Compound  System  Method  Remark  Result
Ru(CH2C(CH)CH2)(CO)3 adsorbed on the Ru(10-11) surface  -  rev-vdW-DF2  -  Bader charge on the adsorbate (net) -1.30 e; work function change upon adsorption at one adsorbate per 1.59 nm² 0.12 eV; wavenumber of the stiffest harmonic adsorbate mode 3048 cm-1
SiH2Cl on Mo(110)  -  rev-vdW-DF2  some starts fell apart, so it may be short-lived  Bader charge on the adsorbate (net) -0.60 e; work function change upon adsorption at one adsorbate per 1.12 nm² 0.14 eV; wavenumber of the stiffest harmonic adsorbate mode 1477 cm-1
bis(N,N'-diisopropylacetamidinato)magnesium adsorbed on α-cristobalite SiO2(101) with 4.9 single silanols per nm²  intact molecule, surface coverage 0.61 nm^-2  r2SCAN+rVV10  at best metastable, as a reacted form is lower in r2SCAN+rVV10  Bader charge on the adsorbate (net, positive for electron loss) 0.21 e; vacuum-level change caused by the adsorbate -0.63 eV
BOC(CF3)(CHC(CF3)(O)) adsorbed on Ir(211)  -  rev-vdW-DF2  -  Bader charge on the adsorbate (net) -0.45 e; work function change upon adsorption at one adsorbate per 1.82 nm² 0.31 eV; wavenumber of the stiffest harmonic adsorbate mode 3058 cm-1